Computed values

a-In–Ga–Zn–O with cation ratio In:Ga:Zn = 1:4:1, Ga atom (bonded to 4 O and 1 H; to 4 O without the defect; 2.12 Å from the defect) at interstitial H (charge -1; as H on metal; nearest metals Ga at 1.6 Å, Ga at 2.1 Å, In at 3.1 Å, Ga at 3.3 Å and Ga at 3.4 Å) | r²SCAN (remark: not checked against measurements; a learned potential made the glass; usually not the lowest form at this charge; includes a lasting rearrangement of the glass; without the cell's charged background, about 0.2 eV higher per unit of positive charge; with the core hole its sign may differ) | Ga 1s XPS binding energy shift (initial-state approximation) referenced to the mean of all Ga sites in the defect-free film: 0.01 eV | initial-state ΔBE(Ga 1s) vs. the same atom without the defect: -0.23 eV
bare Mo(110), ordered monolayer of the phosphonic acid C7H9O3P (R-PO(OH)2 → RPO3H* + ½ H2, R = benzyl), 4.77 molecules per nm², 2 per cell | rev-vdW-DF2 (remark: not checked against measurements) | grafting energy per molecule from the vapour onto the ungrafted surface (favourable when negative): -2.99 eV | area-normalized reaction energy with respect to the uncoated substrate and the vapor (negative values favorable): -14.3 eV/nm² | work function of the bare surface: 4.83 eV
amorphous InGaO_x (In/Ga = 2/1), O atom (bonded to 4 In at 2.12 to 2.39 Å), defect-free, quenched sample 3 | r²SCAN with semicore states (remark: such values missed their lab check; a learned potential made the glass) | ¹⁷O quadrupolar coupling constant C_Q: -3.23 MHz
clean (0001) surface of cobalt, surface Co atom (bonded to 9 Co, and to C and 2 Co of the adsorbate; 0.1 Å above the adsorbate-free surface's top heavy atom) beside the adsorbed product of the step CCTBA → CO* + C11H10Co2O5* (CCTBA dissociates at its Co-C bond), coverage 1.19 per nm² | r²SCAN on r²SCAN+rVV10 geometries (remark: the product may have lower forms) | ground-state q_Bader(Co): 0.09 e | atoms-in-molecules (AIM) charge on Co with the core vacancy present and its charge counted: -0.01 e | spin magnetic moment localised on the cobalt site in the ground state (GS): 1.71 μB | Co local magnetic moment (spin part, with core hole): 0.39 μB
amorphous GaZnO_x (Ga/Zn = 1/1), Ga atom (neighbours O at 1.81, 1.81, 1.84 and 1.87 Å; nearest metal Zn at 2.81 Å), defect-free, quenched sample 8 | r²SCAN (remark: not checked against measurements; a learned potential made the glass) | Ga 1s XPS binding energy shift (initial-state approximation) referenced to the mean of all Ga sites in the defect-free film: -0.11 eV
NiAl (Pm-3m, #221), vacancy-mediated iridium diffusion, starting from Ir on Al's site and a vacancy of Al, whose lowest pair has Ir moved to Ni's site | r²SCAN | Bader atomic charge of iridium in the transition-state configuration: -1.36 e | μ(Ir) at the transition state: 0 μB | defect relaxation volume in the saddle-point configuration: 1.1 Å3 | nearest iridium-nickel distance at the transition state: 2.53 angstrom | nearest iridium-aluminum distance at the transition state: 2.64 angstrom
scission of the Si–Si bond in the Si native oxide model cluster SiH(OSiH3)(SiH3)-SiH3 by aqueous HF2⁻, 3 further explicit waters, etchant at 1 mol/L, associative path | ωB97M-V/SMD//B3LYP-D4 (remark: this method missed its lab check; the change with temperature is unreliable) | ΔG‡(80 °C, largest rise from reactants or any earlier minimum): 78.6 kJ/mol | common logarithm of the transition-state theory (TST) rate per bond per second in 1 molar etchant at 80 °C: 1.2
Si0.5Ge0.5(100)-p(2×2) (clean, asymmetric-dimer model), surface Si atom (bonded to Si and Ge, and to O of the adsorbate; 0.6 Å below the adsorbate-free surface's top heavy atom) beside reacted O3 (split into 3 × O (on Si)), coverage 0.82 per nm² | r²SCAN on r²SCAN+rVV10 geometries (remark: one random arrangement of the alloy; other products may be lower; less sure, as electrons probably drifted into a level that the hole pulls down) | atoms-in-molecules (AIM) charge on Si with the core vacancy present and its charge counted: 0.34 e
fluorinated wurtzite ZnO(10-10) slab, 11.9 F per nm², surface Zn atom (bonded to 2 F and O, and to O of the adsorbate; 0.2 Å below the adsorbate-free surface's top heavy atom) beside intact adsorbed iPrOH, coverage 0.75 per nm² | PBEsol ΔSCF on r²SCAN+rVV10 geometries (remark: its lab check passed, but had no case like this; the surface is metastable, as it has a lower form; a bond of the surface opens) | Zn 2p3/2 binding energy shift relative to the substrate peak: 0.78 eV
elementary step SiH4* → SiH3* + H* on TaSi2(10-12) (Si termination) with CH3 pre-adsorbed at 7.9 per nm², 1.53 nm² cell | RPBE//rev-vdW-DF2 (remark: the layer has a lower arrangement that the search missed; the surface itself rearranges; the layer rearranges into a higher form than its reference, and a lower one may exist) | difference in gas-referenced transition-state energy between the covered and clean surfaces (covered − clean): 0.58 eV
Zn4SeS3 (P-43m, #215), zinc-site tantalum, an ordered alloy | HSE | luminescence band width at 300 K for capture of an electron by the defect with charge +2: 0.32 eV
slab model of the tetragonal HfO2 (101) surface (P42/nmc, free-standing, 6 cation layers), indexed on a 3.6 × 3.6 × 5.2 Å cell, with 2 H2O taken up on each face, doped with 2 N for O and 1 O vacancy per 45 Å² cell, dopants in the outermost cation layer at the face with the lower vacuum level before doping | one-shot HSE06 on r²SCAN+rVV10 orbitals and geometries (remark: not checked against measurements; the doped film is only metastable; sensitive to the arrangement of H; the k-mesh can miss a band edge) | ionization potential, face with the higher vacuum level before doping: 6.32 eV | IE at the face with the lower vacuum level in the undoped film: 5.90 eV | electron affinity on the side that had the higher vacuum level in the undoped film: 1.59 eV | EA of the face with the lower vacuum level before doping: 1.16 eV | calculated bandgap energy (counting any surface states): 4.73 eV